Simulation summary

Formula, Space group, Method, Hill shear modulus [GPa], VRH Young's modulus [GPa]
AuCo2Zn, C2/m, PET-OMat-S (machine-learned potential), 43.47, 118.5